{"formula": "amorphous In-Ga-Zn oxide (In:Ga:Zn = 2:1:1)", "case": "O atom (bonded to 2 In and 1 Ga; 3.37 Å from the defect) at an O vacancy holding two H (charge +2; as one H on metal and a hydroxyl; the missing O was bonded to 3 In; nearest metals In at 1.9 Å, In at 2.1 Å, In at 2.3 Å, In at 3.1 Å and Ga at 3.3 Å)", "xc": "r2SCAN", "remark": "not checked against measurements; a learned potential made the glass; without the cell's charged background, about 0.2 eV higher per unit of positive charge; with the core hole its sign may differ", "initial-state ΔBE(O 1s) vs. the O mean in the defect-free film [eV]": -0.14, "defect-induced initial-state shift in the O 1s binding energy of the same atom [eV]": 0.39}
{"formula": "a-InGaZnO (In:Ga:Zn = 1:1:2)", "case": "O atom (bonded to 2 In and 2 Zn; 3.46 Å from the defect) at interstitial H (charge +1; as a hydroxyl; nearest metals Zn at 2.2 Å, Zn at 2.5 Å, Zn at 2.5 Å, In at 2.7 Å and Zn at 3.1 Å)", "xc": "r2SCAN", "remark": "not checked against measurements; a learned potential made the glass; without the cell's charged background, about 0.2 eV higher per unit of positive charge; with the core hole its sign may differ", "initial-state ΔBE(O 1s) vs. the O mean in the defect-free film [eV]": 0.30, "defect-induced initial-state shift in the O 1s binding energy of the same atom [eV]": 0.01}
{"formula": "In2O3 with an amorphous structure", "case": "O atom (bonded to 4 In; 2.80 Å from the defect) at an O vacancy holding two H (charge 0; as two H on metals; the missing O was bonded to 4 In; nearest metals In at 2.1 Å, In at 2.4 Å, In at 2.7 Å, In at 2.8 Å and In at 3.5 Å)", "xc": "r2SCAN", "remark": "not checked against measurements; a learned potential made the glass; includes a lasting rearrangement of the glass; with the core hole its sign may differ", "initial-state ΔBE(O 1s) vs. the O mean in the defect-free film [eV]": 0.05, "defect-induced initial-state shift in the O 1s binding energy of the same atom [eV]": -0.08}
{"formula": "InGaZnO4 with an amorphous structure", "case": "O atom (bonded to 1 In, 1 Ga and 1 Zn; 3.82 Å from the defect) at interstitial H (charge -1; as H on metal; nearest metals Ga at 1.6 Å, Ga at 2.1 Å, Zn at 3.3 Å, In at 3.3 Å and Ga at 3.3 Å)", "xc": "r2SCAN", "remark": "not checked against measurements; a learned potential made the glass; usually not the lowest form at this charge; without the cell's charged background, about 0.2 eV higher per unit of positive charge; with the core hole its sign may differ", "initial-state ΔBE(O 1s) vs. the O mean in the defect-free film [eV]": -0.61, "defect-induced initial-state shift in the O 1s binding energy of the same atom [eV]": -0.32}
{"formula": "a-InZnO (In:Zn = 1:3)", "case": "O atom (bonded to 1 In and 3 Zn; 3.12 Å from the defect) at an O vacancy holding one H (charge +1; as H on metal; the missing O was bonded to 1 In and 3 Zn; nearest metals Zn at 1.9 Å, Zn at 1.9 Å, Zn at 2.5 Å, In at 2.7 Å and In at 3.3 Å)", "xc": "r2SCAN", "remark": "not checked against measurements; a learned potential made the glass; the structure isn't a minimum in HSE06; without the cell's charged background, about 0.2 eV higher per unit of positive charge; with the core hole its sign may differ", "initial-state ΔBE(O 1s) vs. the O mean in the defect-free film [eV]": -0.20, "defect-induced initial-state shift in the O 1s binding energy of the same atom [eV]": -0.05}
{"formula": "amorphous In-Ga-Zn oxide (In:Ga:Zn = 4:1:1)", "case": "O atom (bonded to 2 In and 1 Ga; 2.61 Å from the defect) at an O vacancy holding two H (charge 0; as two H on metals; the missing O was bonded to 3 In and 1 Ga; nearest metals In at 2.2 Å, In at 2.2 Å, In at 2.2 Å, Ga at 2.3 Å and In at 3.1 Å)", "xc": "r2SCAN", "remark": "not checked against measurements; a learned potential made the glass; with the core hole its sign may differ", "initial-state ΔBE(O 1s) vs. the O mean in the defect-free film [eV]": -0.17, "defect-induced initial-state shift in the O 1s binding energy of the same atom [eV]": 0.02}
{"formula": "a-InGaZnO (In:Ga:Zn = 5:1:6)", "case": "O atom (bonded to 2 In and 1 Ga; to 1 In, 1 Ga and 1 Zn without the defect; 3.82 Å from the defect) at an O vacancy holding two H (charge 0; as two H on metals; the missing O was bonded to 2 In and 1 Ga; nearest metals Ga at 1.8 Å, In at 2.1 Å, Zn at 3.0 Å, In at 3.2 Å and Zn at 3.4 Å)", "xc": "r2SCAN", "remark": "not checked against measurements; a learned potential made the glass; includes a lasting rearrangement of the glass; with the core hole its sign may differ", "initial-state ΔBE(O 1s) vs. the O mean in the defect-free film [eV]": -0.09, "defect-induced initial-state shift in the O 1s binding energy of the same atom [eV]": 0.06}
{"formula": "amorphous In-Ga-Zn oxide (In:Ga:Zn = 1:3:6)", "case": "O atom (bonded to 1 Ga and 2 Zn; 2.47 Å from the defect) at an O vacancy holding two H (charge 0; as two H on metals; the missing O was bonded to 1 In, 1 Ga and 2 Zn; nearest metals Ga at 1.8 Å, Zn at 1.8 Å, Zn at 2.5 Å, In at 2.9 Å and Zn at 3.5 Å)", "xc": "r2SCAN", "remark": "not checked against measurements; a learned potential made the glass; includes a lasting rearrangement of the glass; with the core hole its sign may differ", "initial-state ΔBE(O 1s) vs. the O mean in the defect-free film [eV]": 0.03, "defect-induced initial-state shift in the O 1s binding energy of the same atom [eV]": -0.31}
{"formula": "a-GaZnO (Ga:Zn = 5:1)", "case": "O atom (bonded to 3 Ga; 2.11 Å from the defect) at interstitial H (charge +1; as a hydroxyl; nearest metals Ga at 2.4 Å, Zn at 2.4 Å, Ga at 2.6 Å, Ga at 3.1 Å and Ga at 3.2 Å)", "xc": "r2SCAN", "remark": "not checked against measurements; a learned potential made the glass; without the cell's charged background, about 0.2 eV higher per unit of positive charge; with the core hole its sign may differ", "initial-state ΔBE(O 1s) vs. the O mean in the defect-free film [eV]": 0.36, "defect-induced initial-state shift in the O 1s binding energy of the same atom [eV]": 0.40}
{"formula": "Ga2O3 with an amorphous structure", "case": "O atom (bonded to 3 Ga; 3.43 Å from the defect) at interstitial H (charge -1; as a hydroxyl; nearest metals Ga at 2.4 Å, Ga at 2.4 Å, Ga at 2.8 Å, Ga at 3.2 Å and Ga at 3.4 Å)", "xc": "r2SCAN", "remark": "not checked against measurements; a learned potential made the glass; metals trap two of the electrons, and in HSE06 such forms are almost never as stable as charge +1; includes a lasting rearrangement of the glass; without the cell's charged background, about 0.2 eV higher per unit of positive charge; with the core hole its sign may differ", "initial-state ΔBE(O 1s) vs. the O mean in the defect-free film [eV]": 0.09, "defect-induced initial-state shift in the O 1s binding energy of the same atom [eV]": -0.33}
{"formula": "a-InGaZnO (In:Ga:Zn = 1:4:1)", "case": "O atom (bonded to 1 In and 2 Ga; 3.38 Å from the defect) at interstitial H (charge -1; as H on metal; nearest metals Ga at 1.6 Å, Ga at 2.2 Å, Ga at 3.2 Å, Ga at 3.3 Å and In at 3.4 Å)", "xc": "r2SCAN", "remark": "not checked against measurements; a learned potential made the glass; usually not the lowest form at this charge; includes a lasting rearrangement of the glass; without the cell's charged background, about 0.2 eV higher per unit of positive charge; with the core hole its sign may differ", "initial-state ΔBE(O 1s) vs. the O mean in the defect-free film [eV]": 0.04, "defect-induced initial-state shift in the O 1s binding energy of the same atom [eV]": 0.17}
{"formula": "amorphous In-Ga-Zn oxide (In:Ga:Zn = 3:1:1)", "case": "O atom (neighbours Zn at 1.89 Å (which has 3 O), Zn at 1.97 Å (4 O), Zn at 2.04 Å (4 O), Zn at 2.12 Å (4 O); 3.14 Å from the defect) at an O vacancy (charge +2; the missing O was bonded to 1 In and 3 Zn; nearest metals Zn at 2.2 Å, Zn at 2.6 Å, In at 2.7 Å, Zn at 2.7 Å and Zn at 3.3 Å)", "xc": "r2SCAN", "remark": "not checked against measurements; a learned potential made the glass; without the cell's charged background, about 0.2 eV higher per unit of positive charge; with the core hole its sign may differ", "initial-state ΔBE(O 1s) vs. the O mean in the defect-free film [eV]": 0.88, "defect-induced initial-state shift in the O 1s binding energy of the same atom [eV]": 0.51}
{"formula": "a-InGaZnO (In:Ga:Zn = 2:1:2)", "case": "O atom (bonded to 3 In; 3.33 Å from the defect) at interstitial H (charge -1; as a hydroxyl; nearest metals Zn at 2.6 Å, In at 2.7 Å, In at 2.7 Å, Zn at 2.9 Å and In at 2.9 Å)", "xc": "r2SCAN", "remark": "not checked against measurements; a learned potential made the glass; it may ionize in a larger cell; metals trap two of the electrons, and in HSE06 such forms are almost never as stable as charge +1; without the cell's charged background, about 0.2 eV higher per unit of positive charge; with the core hole its sign may differ", "initial-state ΔBE(O 1s) vs. the O mean in the defect-free film [eV]": -0.12, "defect-induced initial-state shift in the O 1s binding energy of the same atom [eV]": 0.18}
{"formula": "a-InGaZnO (In:Ga:Zn = 1:2:1)", "case": "O atom (of a hydroxyl; neighbours Ga at 2.05 Å (which has 4 O), Zn at 2.07 Å (4 O), In at 2.28 Å (5 O); H at 0.970 Å; 0.97 Å from the defect) at interstitial H (charge -1; as a hydroxyl; nearest metals Ga at 2.3 Å, Zn at 2.3 Å, In at 2.6 Å, Ga at 2.8 Å and Ga at 3.0 Å)", "xc": "r2SCAN", "remark": "not checked against measurements; a learned potential made the glass; it may ionize in a larger cell; metals trap two of the electrons, and in HSE06 such forms are almost never as stable as charge +1; without the cell's charged background, about 0.2 eV higher per unit of positive charge; with the core hole its sign may differ", "initial-state ΔBE(O 1s) vs. the O mean in the defect-free film [eV]": 1.28, "defect-induced initial-state shift in the O 1s binding energy of the same atom [eV]": 1.40}